Calculated properties

1. c-Si, Ga$_{Si}$–Mn$_{i}$, charge 0, spin 2, about Cs symmetry, nucleus: Ga with 4 Si at 2.34 to 2.47 Å and 1 Mn at 2.49 Å, part of the defect, 2.49 Å from the atom with the most spin: r²SCAN on HSE06 geometries (remark: the isotropic part lacks core polarization; in a test radical the isotropic part was over 25% off the all-electron value) isotropic hyperfine parameter a(⁶⁹Ga) -16.6 MHz, Ga-69 dipolar hyperfine constant A$_{dip}$ (A∥ = A$_{iso}$ + 2A_dip) -3.78 MHz
2. gas-phase conversion of HfI$_{4}$ to Hf(OOH)I$_{3}$ via protonolysis by H$_{2}$O$_{2}$ with release of HI: transition-state theory with Eckart tunneling on CCSD(T)//ωB97X-D3(BJ) (remark: the same calculation in ωB97M-V missed its lab check on rates; its basis overbinds saddles with such heavy atoms, so the barrier is probably too low) log10(k$_{∞}$/cm³ molecule⁻¹ s⁻¹) at 100 °C -14.1, log10(k$_{∞}$/cm³ molecule⁻¹ s⁻¹) at 200 °C -14.0, log10(k$_{∞}$/cm³ molecule⁻¹ s⁻¹) at 300 °C -14.0, log10(k$_{∞}$/cm³ molecule⁻¹ s⁻¹) at 400 °C -13.9
3. C (Fd$\bar{3}$m), C-site Se at the (111) ISF, charge state 0: r²SCAN (VASP) (remark: not checked against measurements; a lower structure may be missing) segregation energy at the site closest to the fault plane (negative = bound) -0.717 eV, Δγ per 1% of sites (dilute random solution estimate) -34.1 mJ/m²
4. the aqueous equilibrium [In(C10H13N2O8)(H2O)] + H2O ⇌ [In(C10H12N2O8)(H2O)2]⁻ + H⁺, ligand, in any protonation state: ethylenediaminetetraacetate: PBE0-D3(BJ)/SMD//B3LYP-D4 with 12 explicit outer waters (remark: the same calculation in ωB97M-V/SMD missed its lab check; the method's mean absolute error on like measurements is 2.2 log units) acid dissociation constant (pKa) at 25 °C 4.6
5. F in an interstitial site of the Σ3 (111)[1$\bar{1}$0] symmetrical tilt boundary in CsCl-structured RuAl, 1 solute atom per 0.62 nm²: r2SCAN (remark: not checked against measurements; the fracture surfaces are metastable; the host has moments that may be an artifact) Rice-Wang embrittlement energy per solute atom, signed negative for embrittlers and positive for cohesion enhancers, solute not redistributed after cleavage -2.88 eV, solute-induced change in work of separation, without solute migration to a more stable surface site -0.75 J/m², E$_{seg}$^FS of an interstitial solute from bulk RuAl, solute kept at its as-cleaved position (negative = bound) -5.30 eV
6. amorphous In-Ga-Zn-O (In:Ga:Zn = 2:1:3), O atom (bonded to 1 In and 3 Zn at 1.98 to 2.14 Å), sample 6, generated by quenching, no defect introduced: r²SCAN with semicore states (remark: such values missed their lab check; a learned potential made the glass) C_Q(¹⁷O) 2.27 MHz
7. wurtzite GaN, As$_{N}$–Mn$_{Ga}$, net charge 0, S = 2 spin state, roughly trigonal (C_3v): DD-PBE0 on HSE06 geometries total arsenic spin population -0.17 electrons, total gallium spin population 0.09 electrons, total manganese spin population 3.88 electrons, total nitrogen spin population 0.21 electrons
8. bare anatase TiO2(101), N atom (bonded to 2 C, and to Ti of the surface) of intact adsorbed pyridine, coverage 0.86 per nm²: PBEsol ΔSCF on r²SCAN+rVV10 geometries binding energy E$_{b}$ of the nitrogen 1s level with respect to the vacuum level of the surface without adsorbates (calibrated to one measured line) 405.18 eV